Li2Ba3I8 [C2/m, monoclinic] by r2SCAN+rVV10 → mean Bader basin volume (Li) 4.4 Å³, mean Bader basin volume (Ba) 29.8 Å³, mean Bader basin volume (I) 59.3 Å³
LaVSn3 [P63/mmc] by r2SCAN → mean Bader basin volume (La) 23.9 Å³, mean Bader basin volume (V) 13.5 Å³, mean Bader basin volume (Sn) 29.2 Å³
C19H18OS [P-1, triclinic] by r2SCAN+rVV10 → mean Bader basin volume (C) 10.3 Å³, mean Bader basin volume (H) 6.6 Å³, mean Bader basin volume (O) 13.7 Å³, mean Bader basin volume (S) 25.7 Å³
KCuF6 [R-3m, rhombohedral] by r2SCAN → mean Bader basin volume (K) 20.5 Å³, mean Bader basin volume (Cu) 5.8 Å³, mean Bader basin volume (F) 14.4 Å³
MgAg5 [C2/m, monoclinic] by r2SCAN → mean Bader basin volume (Mg) 6.2 Å³, mean Bader basin volume (Ag) 19.6 Å³
Y6Ge2As3Se [C2/m, monoclinic] by r2SCAN → mean Bader basin volume (Y) 15.9 Å³, mean Bader basin volume (Ge) 34.8 Å³, mean Bader basin volume (As) 33.6 Å³, mean Bader basin volume (Se) 32.4 Å³
CoNi14Ru [Amm2, orthorhombic] by r2SCAN → mean Bader basin volume (Co) 10.2 Å³, mean Bader basin volume (Ni) 10.6 Å³, mean Bader basin volume (Ru) 13.8 Å³
TlMn2InBr8 [C2/m, monoclinic] by r2SCAN+U+rVV10 → mean Bader basin volume (Tl) 34.2 Å³, mean Bader basin volume (Mn) 15.2 Å³, mean Bader basin volume (In) 15.2 Å³, mean Bader basin volume (Br) 37.0 Å³
NiIr3 [R-3m, rhombohedral] by r2SCAN → mean Bader basin volume (Ni) 10.3 Å³, mean Bader basin volume (Ir) 14.5 Å³
Sr3CaN2I2 [Cm, monoclinic] by r2SCAN+rVV10 → mean Bader basin volume (Sr) 19.2 Å³, mean Bader basin volume (Ca) 14.5 Å³, mean Bader basin volume (N) 23.6 Å³, mean Bader basin volume (I) 42.7 Å³
SrMgInSn2 [I-4m2, tetragonal] by r2SCAN → mean Bader basin volume (Sr) 22.2 Å³, mean Bader basin volume (Mg) 8.0 Å³, mean Bader basin volume (In) 31.4 Å³, mean Bader basin volume (Sn) 41.6 Å³
AgCu5S4 [Pmmn, orthorhombic] by r2SCAN → mean Bader basin volume (Ag) 19.6 Å³, mean Bader basin volume (Cu) 13.7 Å³, mean Bader basin volume (S) 21.9 Å³
Ba2Co4Ge3As [Amm2, orthorhombic] by r2SCAN → mean Bader basin volume (Ba) 26.2 Å³, mean Bader basin volume (Co) 14.4 Å³, mean Bader basin volume (Ge) 23.0 Å³, mean Bader basin volume (As) 23.9 Å³
Tl6I5Cl [C2/m, monoclinic] by r2SCAN+rVV10 → mean Bader basin volume (Tl) 33.4 Å³, mean Bader basin volume (I) 49.3 Å³, mean Bader basin volume (Cl) 33.2 Å³
CdI2Cl8 [C2/c] by r2SCAN+rVV10 → mean Bader basin volume (Cd) 16.1 Å³, mean Bader basin volume (I) 25.9 Å³, mean Bader basin volume (Cl) 30.6 Å³
NiPS3 [C2/m, monoclinic] by r2SCAN+rVV10 → mean Bader basin volume (Ni) 10.5 Å³, mean Bader basin volume (P) 10.9 Å³, mean Bader basin volume (S) 23.7 Å³